compound; symmetry; case; method; remark; result
amorphous SiO2 with 2.1 OSiMe3 and 2.1 OH per nm²; -; recoil ejection of H from the surface, kick along the outward normal to the H atom, which has 1 H-O bond to the surface and lies 3.80 Å below the highest atom, 1.45 nm² cell at 0 K, one trajectory after a recoil of 8.55 eV; r2SCAN molecular dynamics; a learned potential made the glass; "force on hydrogen directed back towards the surface at 15.12 fs 0.59 eV/Å; force on hydrogen directed back towards the surface at 18.27 fs 0.14 eV/Å; force on hydrogen directed back towards the surface at 21.54 fs -0.03 eV/Å; force on hydrogen directed back towards the surface at 24.84 fs -0.01 eV/Å; force on hydrogen directed back towards the surface at 28.13 fs 0.01 eV/Å; force on hydrogen directed back towards the surface at 31.43 fs 0.01 eV/Å"
the reaction Al(N(CH3)2)3* → Al(N(CH3)2)2* + N(CH3)2* on Al-terminated RuAl(100) precovered with 2.5 (Cp) per nm²; -; 1.61 nm² cell; harmonic transition-state theory on RPBE//rev-vdW-DF2; "any barrier to entering the layer is left out; may be too fast, as any rise to the separated fragments isn't counted"; log10 of the reactive sticking coefficient at 300 °C, neglecting site blocking by the layer -29.0
reaction AlH(N(CH3)2)* → Al(N(CH3)2)* + H* on Al-terminated D023-ZrAl3(110); -; -; rev-vdW-DF2; this method missed its lab check; activation energy (Ea) relative to the adsorbed reactant state 0.66 eV
reactant complex of the gas-phase insertion TaH3Cp2 + SiF2 → TaH2(SiHF2)Cp2; -; singlet state; ωB97X-D3(BJ); -; "Ta–H distance (bond broken in the reaction) 1.82 Å; tantalum-hydrogen bond order from Mayer analysis for the bond that the reaction breaks 0.58; tantalum–silicon distance for the bond that the reaction forms 3.45 Å; Ta–Si Mayer BO (bond made in the reaction) 0.24; silicon–hydrogen distance for the bond that the reaction forms 1.79 Å; Si–H Mayer BO (bond made in the reaction) 0.34"
fluorinated m-HfO2(001) (7.6 bridging F nm⁻²); -; recoil ejection of Hf from the surface, kick 50° from the outward normal at a random open azimuth to the Hf atom, which has 4 Hf-O and 2 Hf-F bonds to the surface and lies 1.13 Å below the highest atom, 1.06 nm² cell at 0 K, one trajectory after a recoil of 36.23 eV, the departing fragment being the kicked atoms with any ligands that hung on them, less any that have broken away; r2SCAN molecular dynamics; may be off, as the trajectory didn't conserve energy well; "departing fragment's kinetic energy normal to the surface at 13.06 fs 14.46 eV; departing fragment's kinetic energy normal to the surface at 25.58 fs 13.94 eV; departing fragment's kinetic energy normal to the surface at 39.04 fs 11.70 eV; departing fragment's kinetic energy normal to the surface at 53.55 fs 9.70 eV; departing fragment's kinetic energy normal to the surface at 71.32 fs 6.31 eV; departing fragment's kinetic energy normal to the surface at 92.56 fs 3.88 eV"
the reaction TiCl4(g) + 11/6 (CH3)2NNH2(g) → TiN(s) + 11/6 CH3NCH2(g) + 1/6 N2(g) + 4 HCl(g) + 1/2 NH3(g); -; -; RPBE//rev-vdW-DF2; this method missed its lab check, putting depositions too far uphill; "ZPE-uncorrected reaction energy (electronic energies only) 1.62 eV; reaction Gibbs energy at 200 °C with all gaseous species at partial pressures of 1 bar -1.39 eV; reaction Gibbs energy at 300 °C with all gaseous species at partial pressures of 1 bar -1.90 eV; reaction Gibbs energy at 400 °C with all gaseous species at partial pressures of 1 bar -2.41 eV"
Rh(111)/Pca2_1-Hf0.5Zr0.5O2(111)/Rh(111) junction in short circuit; -; 6 cation planes thick, ordered alloy, fcc Rh strained to fit the film, abrupt single-domain model, polarization counted from cubic fluorite, with 1/2 H added for each outermost cation at its top interface, polarized toward the top interface; PBEsol with a finer k-mesh on r2SCAN+rVV10 geometries; "not checked against measurements; includes any change in the interface's reconstruction"; hydrogenation energy of the interface relative to the stoichiometric one, referenced to H2 at 0 K, uncorrected -0.61 eV per H added
O/Ir(111) at θ = 1/4 ML, fcc hollow sites, (2×2); -; "band of the rock of CH2 bonded to two C (mixed with the rock of CH3 bonded to C; the lower in wavenumber of 2 such; one mode per cell) at the reacting site after the step Ru(EtCp)2 → C14H17Ru* + H* (Ru(EtCp)2 dissociates at a C-H bond of an ethyl's CH3), cell area 1.0 nm²"; PBEsol; "not checked against measurements; the product may have lower forms"; infrared intensity per cell for polarization perpendicular to the surface 0.2 km/mol
surface step C2H5* + O* → C2H4* + OH* on the (100) face of rhodium; -; -; r2SCAN+rVV10//rev-vdW-DF2; "the same calculation in rev-vdW-DF2 missed its lab check; a lower path, on which other bonds change too, may exist"; activation energy Ea (reference: reactants adsorbed separately) 0.75 eV
Mo; Im-3m; free-standing 2.9 nm thick (110) film, 13 atomic layers, with 7.1 F atoms/nm² adsorbed in an ordered layer on the top face; PBEsol on rescaled r2SCAN geometries; -; electronic density of states D(EF) per atom of the conducting material 0.645 states/(eV atom)
beta-trisilicon tetranitride; -; P_Si–Ge_Si pair, net magnetization 0 μB (q = +1), 1 μB (q = 0); DD-r2SCAN; "one charge is never the lowest (negative U); such values missed their lab check"; emission linewidth at 0 K for hole capture by the 0 charge state 0.70 eV
monoclinic gallium sesquioxide; -; C_O–Be_Ga pair, charge +1, at a 4-fold site of Ga, 4-fold site of Ga and a 3-fold site of O, C1 symmetry, atom: the defect's Be, with 2 O and 1 C as neighbours; r2SCAN; -; "on-site force constant along the stiffest axis (all other atoms fixed) 28.8 eV/Å²; self-force constant along the middle principal axis with the rest of the lattice frozen 23.2 eV/Å²; self-force constant along the softest principal axis with the rest of the lattice frozen 6.67 eV/Å²"